the gas-phase dissociation Cu(OH)(iPr-amd) → Cu(iPr-amd) + OH, iPr-amd: N,N'-diisopropylacetamidinato by PBE0-D3(BJ)//ωB97X-D3(BJ) (remark: not checked against measurements) => bond dissociation energy at 0 K 3.28 eV
gas-phase dissociation Si(tBu)Cl3 → Si(tBu)Cl2 + Cl by CCSD(T)//ωB97X-D3(BJ) (remark: not checked against measurements) => bond dissociation energy at 0 K 4.80 eV
gas-phase dissociation Hdmamp → (CH3)2NCH2C(CH3)2 + OH, parent molecule: 1-dimethylamino-2-methyl-2-propanol by CCSD(T)//ωB97X-D3(BJ) (remark: not checked against measurements) => bond dissociation energy at 0 K 4.07 eV
gas-phase dissociation Nb(O)H(OiPr)2 → NbO(OiPr)2 + H by r2SCAN-D4//ωB97X-D3(BJ) (remark: not checked against measurements) => bond dissociation energy at 0 K 3.11 eV
the gas-phase dissociation Cr(CO)4(PF3) → Cr(CO)3(PF3) + CO by B2GP-PLYP-D3(BJ)//ωB97X-D3(BJ) (remark: not checked against measurements) => bond dissociation energy at 0 K 1.93 eV
gas-phase dissociation InMe2(NC4H8) → InMe2 + NC4H8, ligand: pyrrolidino by CCSD(T)//ωB97X-D3(BJ) (remark: not checked against measurements) => bond dissociation energy at 0 K 2.78 eV
the gas-phase dissociation TeMe(OtBu) → Te(OtBu) + CH3 by CCSD(T)//ωB97X-D3(BJ) (remark: not checked against measurements) => bond dissociation energy at 0 K 2.23 eV
the gas-phase dissociation SbMe2(tBu) → SbMe2 + tBu by CCSD(T)//ωB97X-D3(BJ) (remark: not checked against measurements) => bond dissociation energy at 0 K 2.22 eV
the gas-phase dissociation BMe3(OMe2) → BMe2(OMe2) + CH3 by PBE0-D3(BJ)//ωB97X-D3(BJ) (remark: not checked against measurements) => bond dissociation energy at 0 K 4.05 eV
gas-phase dissociation InCl2(NEtMe) → InCl(NEtMe) + Cl by CCSD(T)//ωB97X-D3(BJ) (remark: not checked against measurements) => bond dissociation energy at 0 K 3.75 eV
the gas-phase dissociation Mn(OH)(acac) → Mn(OH) + acac, acac: acetylacetonato by ωB97M-V//ωB97X-D3(BJ) (remark: not checked against measurements) => bond dissociation energy at 0 K 4.49 eV
gas-phase dissociation SeMe(NiPr2) → SeMe + NiPr2 by CCSD(T)//ωB97X-D3(BJ) (remark: not checked against measurements) => bond dissociation energy at 0 K 2.02 eV
the gas-phase dissociation Te(NH2)(NEt2) → Te(NH2) + NEt2 by r2SCAN-D4//ωB97X-D3(BJ) (remark: not checked against measurements) => bond dissociation energy at 0 K 1.57 eV
the gas-phase dissociation HfCl4(CO) → HfCl4 + CO by CCSD(T)//ωB97X-D3(BJ) (remark: not checked against measurements) => bond dissociation energy at 0 K 0.22 eV
gas-phase dissociation ScH(NMe2)2 → Sc(NMe2)2 + H by PBE0-D3(BJ)//ωB97X-D3(BJ) (remark: not checked against measurements) => bond dissociation energy at 0 K 3.04 eV
the gas-phase dissociation NbPhF4 → NbF4 + Ph by ωB97M-V//ωB97X-D3(BJ) (remark: not checked against measurements) => bond dissociation energy at 0 K 2.77 eV
the gas-phase dissociation S(NEt2)2 → S(NEt2) + NEt2 by ωB97M-V//ωB97X-D3(BJ) (remark: not checked against measurements) => bond dissociation energy at 0 K 1.99 eV
gas-phase dissociation Co(C2Me2)(CO)2(NO) → Co(C2Me2)(CO)(NO) + CO, C2Me2: 2-butyne by ωB97M-V//ωB97X-D3(BJ) (remark: not checked against measurements; spin-contaminated) => bond dissociation energy at 0 K 0.51 eV
the gas-phase dissociation VH(NHMe)3 → V(NHMe)3 + H by PBE0-D3(BJ)//ωB97X-D3(BJ) (remark: not checked against measurements) => bond dissociation energy at 0 K 2.32 eV
gas-phase dissociation BMe2(tBu) → BMe2 + tBu by B2GP-PLYP-D3(BJ)//ωB97X-D3(BJ) (remark: not checked against measurements) => bond dissociation energy at 0 K 3.89 eV
the gas-phase dissociation In(MeCp)Me → In(MeCp) + CH3 by CCSD(T)//ωB97X-D3(BJ) (remark: not checked against measurements) => bond dissociation energy at 0 K 0.18 eV
gas-phase dissociation PPhCl2 → PPhCl + Cl by CCSD(T)//ωB97X-D3(BJ) (remark: not checked against measurements) => bond dissociation energy at 0 K 3.24 eV
dissociation of bis(trimethylsilyl)amide from BCl₂(hmds) in the gas phase, hmds: bis(trimethylsilyl)amido by PBE0-D3(BJ)//ωB97X-D3(BJ) (remark: not checked against measurements) => bond dissociation energy at 0 K 5.46 eV
gas-phase dissociation Ge(MeCp)2 → Ge(MeCp) + MeCp by B2GP-PLYP-D3(BJ)//ωB97X-D3(BJ) (remark: not checked against measurements) => bond dissociation energy at 0 K 2.85 eV
gas-phase dissociation Hf(NMe2)(OH)3 → Hf(NMe2)(OH)2 + OH by CCSD(T)//ωB97X-D3(BJ) (remark: not checked against measurements) => bond dissociation energy at 0 K 5.63 eV
gas-phase dissociation Ti(vinyl)(NMe2)3 → Ti(vinyl)(NMe2)2 + NMe2 by B2GP-PLYP-D3(BJ)//ωB97X-D3(BJ) (remark: not checked against measurements) => bond dissociation energy at 0 K 3.71 eV
the gas-phase dissociation SiMe3(OiPr) → SiMe3 + OiPr by CCSD(T)//ωB97X-D3(BJ) (remark: not checked against measurements) => bond dissociation energy at 0 K 5.20 eV
the gas-phase dissociation WCl5(thf) → WCl5 + THF, thf: tetrahydrofuran by PBE0-D3(BJ)//ωB97X-D3(BJ) (remark: not checked against measurements) => bond dissociation energy at 0 K 1.03 eV
gas-phase dissociation As(OH)(OiPr)2 → As(OiPr)2 + OH by PBE0-D3(BJ)//ωB97X-D3(BJ) (remark: not checked against measurements) => bond dissociation energy at 0 K 3.76 eV
gas-phase dissociation CoCp(CO)(OH2) → CoCp(OH2) + CO by r2SCAN-D4//ωB97X-D3(BJ) (remark: not checked against measurements; a ground state's spin is unsure) => bond dissociation energy at 0 K 1.94 eV
the gas-phase dissociation WI6 → WI5 + I by CCSD(T)//ωB97X-D3(BJ) (remark: not checked against measurements; some of this molecule's thresholds have a large triples correction; the neutral has a lower form) => bond dissociation energy at 0 K 0.54 eV
As(CF₃)₂ → As(CF₃) + CF₃ (gas phase) by CCSD(T)//ωB97X-D3(BJ) (remark: not checked against measurements) => bond dissociation energy at 0 K 2.42 eV